DFT results

When NiAs-type SnCu in P6_3/mmc is calculated with PBEsol, the DOS near EF (about ±0.4 eV) is 0.331 states/eV per atom.
When As substituting for Se (next to 3 Zr) in ZrPtSe2Te2 in P3m1 (1 in 8) is calculated with vdW-DF-C09, the DOS near EF (about ±0.4 eV) is 0.218 states/eV per atom.
We ran v2-sregTM on the Pd_Ta defect in L12 TaCo3 in Pm-3m (1 out of 8) and found that its DOS near EF (about ±0.4 eV) is 0.955 states/eV per atom, its spin polarization near the Fermi level is -48.66 %, its net spin magnetic moment per cell is 18.62 μB and its max. atomic spin moment ms is 1.051 μB.
We ran r²SCAN on YCo3Ga2 in P6/mmm and found that its DOS near EF (about ±0.4 eV) is 0.667 states/eV per atom, its spin polarization near the Fermi level is -34.23 % and its max. atomic spin moment ms is 1.778 μB.